First-principles data

Within DFT (r2SCAN), LiCdInS2 (P3m1) is found to have a net spin moment of 0.00 μB/atom.

Within DFT (r2SCAN), monoclinic B₁₄Rh₂Y₃ (P2/m) is found to have a net spin moment of 0.00 μB/atom.

hexagonal Ba₃N₃Re (P6₃/m) was studied in r²SCAN+rVV10, where its net spin moment equals 0.00 μB/atom.

Na7Pd4As (P4/mmm) was studied in DFT (r2SCAN), where its net spin moment equals 0.00 μB/atom.

chalcopyrite N₂NaP was studied in PBE0, where its net spin moment equals 0.00 μB/atom.

Within DFT-PBEsol, monoclinic B₂C₃Th₃ (P2/m) is found to have a net spin moment of 0.00 μB/atom.

Within DFT-PBEsol, BaRh3Si2 (P6/mmm) is found to have a net spin moment of 0.00 μB/atom.

orthorhombic bismuth(I) bromide (BiBr) (Pnma) was studied in r²SCAN+rVV10, where its net spin moment equals 0.00 μB/atom.

Cs2LaI3Br2 (Cmcm) was studied in DFT (r2SCAN), where its net spin moment equals 0.00 μB/atom.

Within DFT (r2SCAN), orthorhombic CsH₆Li₂N₃ (Cmcm) is found to have a net spin moment of 0.00 μB/atom.

monoclinic Mo₂O₆·H₂O (Cc) was studied in DFT (r2SCAN), where its net spin moment equals 0.00 μB/atom.

trigonal zinc perrhenate (ZnRe₂O₈) (P3̄m1) was studied in DFT (r2SCAN), where its net spin moment equals 0.00 μB/atom.

monoclinic H₂K₂PbS₃ (Cm) was studied in r²SCAN+rVV10, where its net spin moment equals 0.00 μB/atom.

Within HSE06+D3, rhombohedral lutetium tribromide (LuBr₃) (R3̄) is found to have a net spin moment of 0.00 μB/atom.

NaZnNb3O9 (R-3) was studied in DFT (r2SCAN), where its net spin moment equals 0.00 μB/atom.

Within r²SCAN+rVV10, LaCuGeTe3 (Cmcm) is found to have a net spin moment of 0.00 μB/atom.

tetragonal Ac₂BiPo (P4/mmm) was studied in DFT (r2SCAN), where its net spin moment equals 0.00 μB/atom.

cubic As₄Ir₄Na₃ (I4̄3m) was studied in DFT (r2SCAN), where its net spin moment equals 0.00 μB/atom.

trigonal F₆Li₂Ni (P312) was studied in r²SCAN+U, where its net spin moment equals 0.00 μB/atom.

Within DFT (r2SCAN), orthorhombic GeMoNb₂ (Ama2) is found to have a net spin moment of 0.00 μB/atom.

tetragonal Be₂Ir₂Y (I4/mmm) was studied in DFT (r2SCAN), where its net spin moment equals 0.00 μB/atom.

Within r²SCAN+rVV10, triclinic O₁₁S₃Sr₂ (P1) is found to have a net spin moment of 0.00 μB/atom.

Within DFT (r2SCAN), C15 Zn₂Zr (Fd3̄m) is found to have a net spin moment of 0.37 μB/atom. In the lab, it shows a saturation moment per atom of 0.0523 μB (polycrystal, zero field, extrapolated from 2-4 T, magnetization).

Within DFT (r2SCAN), rhombohedral CaMgO₆Te₂ (R3̄) is found to have a net spin moment of 0.00 μB/atom.